Computed values

MgAu2Zn in P4/mmm; r2SCAN; magnitude of the Au quadrupole coupling constant: 40.7 MHz; highest NQR transition frequency for Au: 20.4 MHz
KHg2RhCl8 in P-1; r2SCAN+rVV10; magnitude of the Hg quadrupole coupling constant: 252 MHz; highest NQR transition frequency for Hg: 138 MHz
La8CoNi2 in C2/m; r2SCAN; magnitude of the Ni quadrupole coupling constant: 22.0 MHz; highest NQR transition frequency for Ni: 11.5 MHz
ZrTi2Au in Ama2; r2SCAN; magnitude of the Au quadrupole coupling constant: 19.3 MHz; highest NQR transition frequency for Au: 10.1 MHz
SrAuSi2 in P21/m; r2SCAN; magnitude of the Au quadrupole coupling constant: 210 MHz; highest NQR transition frequency for Au: 114 MHz
KAu2SbS4 in I222; r2SCAN+rVV10; magnitude of the Au quadrupole coupling constant: 626 MHz; highest NQR transition frequency for Au: 314 MHz
MgIrGa3 in P21/m; r2SCAN; magnitude of the Ir quadrupole coupling constant: 445 MHz; highest NQR transition frequency for Ir: 231 MHz
Rb2IrCl2F4 in C2/m; r2SCAN; magnitude of the Ir quadrupole coupling constant: 819 MHz; highest NQR transition frequency for Ir: 410 MHz
Sr2NiAuSn4 in Amm2; r2SCAN; magnitude of the Au quadrupole coupling constant: 84.6 MHz; highest NQR transition frequency for Au: 43.5 MHz
La2Ir3AuSn4 in P-4m2; r2SCAN; magnitude of the Au quadrupole coupling constant: 85.0 MHz; highest NQR transition frequency for Au: 42.5 MHz
NaAuF4 in I4/mcm; r2SCAN; magnitude of the Au quadrupole coupling constant: 312 MHz; highest NQR transition frequency for Au: 156 MHz
Sr2Au2Sb in Immm; r2SCAN+rVV10; magnitude of the Au quadrupole coupling constant: 496 MHz; highest NQR transition frequency for Au: 255 MHz
Ba8ZnGa2 in C2/m; r2SCAN; magnitude of the Ga quadrupole coupling constant: 17.1 MHz; highest NQR transition frequency for Ga: 9.05 MHz
NaHg2AlF8 in C2/m; r2SCAN; magnitude of the Hg quadrupole coupling constant: 147 MHz; highest NQR transition frequency for Hg: 73.9 MHz
La2Ir2Si2B in C2/m; r2SCAN; magnitude of the Ir quadrupole coupling constant: 124 MHz; highest NQR transition frequency for Ir: 71.0 MHz
RbHgI3·H2O in Cc; r2SCAN+rVV10; magnitude of the Hg quadrupole coupling constant: 137 MHz; highest NQR transition frequency for Hg: 77.2 MHz